gaseous MoCl3(PMe3)2⁺, triplet, cation of: trichlorobis(trimethylphosphine)molybdenum by PBE0-D3(BJ)//ωB97X-D3(BJ) (remark: the singlet is spin-contaminated, so the true gap is probably about twice this) => E(singlet) − E(triplet) 0.35 eV
amorphous 2:1:1 indium-gallium-zinc oxide, H atom (neighbours Zn at 1.64 Å (which has 2 O), In at 1.89 Å (5 O); nearest O at 2.50 and 2.60 Å; H at 2.25 Å) at an O vacancy holding two H (charge 0; as two H on metals; the missing O was bonded to 1 In, 1 Ga and 1 Zn; nearest metals Zn at 1.5 Å, Ga at 2.0 Å, In at 2.2 Å, Ga at 2.8 Å and Zn at 3.7 Å) by LAK on r²SCAN geometries (remark: such values missed their lab check, which had only other elements; a learned potential made the glass) => ²H quadrupolar coupling constant (C_Q) 0.048 MHz, electric-field-gradient (EFG) asymmetry η 0.71
amorphous 1:3:2 indium-gallium-zinc oxide, O atom (bonded to 1 In, 2 Ga and 1 Zn; 3.54 Å from the defect) at an O vacancy holding two H (charge 0; as two H on metals; the missing O was bonded to 1 Ga and 3 Zn; nearest metals Ga at 1.8 Å, Zn at 2.0 Å, Zn at 2.2 Å, Zn at 2.2 Å and Ga at 3.0 Å) by HSE06 on r²SCAN geometries (remark: such values missed their lab check; a learned potential made the glass) => ¹⁷O C_Q 4.44 MHz
gaseous InCl3(thf)⁻, doublet, in loosely held pieces, anion of: trichloro(tetrahydrofuran)indium by ωB97X-D3(BJ) => zero-point energy 3.308 eV
amorphous InGaZnO4 with 6.9 OH/nm², reaction O-Si(SiCl3)Cl2* + H2O → O-Si(SiCl3)Cl(OH)* + HCl (co-reactant's ligand exchange; following O-H* + Si2Cl6 → O-Si(SiCl3)Cl2* + HCl; the grafted Si is bonded to one O of the surface; SiCl3 = trichlorosilyl), slab model with a 1.16 nm² lateral cell by transition-state theory on r²SCAN+rVV10 (remark: this method missed its lab check on barriers; one patch of a glass that a learned potential made) => log10 of the gas-surface reaction rate in s⁻¹ per free site at a reactant gas pressure of 1 Torr and 100 °C 2.1, log10 of the gas-surface reaction rate in s⁻¹ per free site at a reactant gas pressure of 1 Torr and 200 °C 2.1, log10 of the gas-surface reaction rate in s⁻¹ per free site at a reactant gas pressure of 1 Torr and 300 °C 2.1, log10 of the gas-surface reaction rate in s⁻¹ per free site at a reactant gas pressure of 1 Torr and 400 °C 2.1, base-10 logarithm of the rate constant (s⁻¹) at 100 °C, with an intermediate as the initial state 0.5, base-10 logarithm of the rate constant (s⁻¹) at 200 °C, with an intermediate as the initial state 3.2
Cu(111) with a single adatom, reaction CuCl* + PEt3(g) → CuCl(PEt3)* at the added Cu atom (originally bonded to 3 Cu), periodic surface cell, 1.37 nm² in area by RPBE//r²SCAN+rVV10 (remark: not checked against measurements) => ΔE_rxn for the ligand-uptake step -0.79 eV
amorphous Al2O3 with 7.2 OH per nm², carrying the product of MoCl5 → MoCl4* + Cl* (with one of the surface's O pulled off it and onto the Mo in the product's settled form, so that the unit has no bond to the surface), reaction MoOCl4* + H2 → MoHOCl3* + HCl, cell footprint 1.11 nm², gas pressure set to 10 Pa by transition-state theory on rev-vdW-DF2//r²SCAN+rVV10 (remark: not checked against measurements; one patch of a glass that a learned potential made; the precursor's own reaction is doubtful; the slab has a lower form) => Arrhenius activation energy for reaction from the adsorbed state (250 °C) 0.99 eV, log10 of the forward rate constant from the adsorbed state (s⁻¹) at 250 °C 0.1, lg(k_rev/s⁻¹), T = 250 °C 11.0, Arrhenius activation energy for desorption of the gaseous product at 250 °C 0.44 eV, log10[k_des(product) (s⁻¹)] at 250 °C 11.0, log10 of the reactive uptake coefficient at 250 °C -12.4
an isolated pair of neutral Y and La atoms, lowest electronic state found, head-on collision, by centre-of-mass energy by scalar-relativistic Hartree-Fock (remark: not checked against measurements) => distance of closest approach at 3 eV 2.208 angstrom, distance of closest approach at 10 eV 1.904 angstrom, distance of closest approach at 30 eV 1.604 angstrom, distance of closest approach at 100 eV 1.276 angstrom, distance of closest approach at 300 eV 0.981 angstrom, distance of closest approach at 1000 eV 0.708 angstrom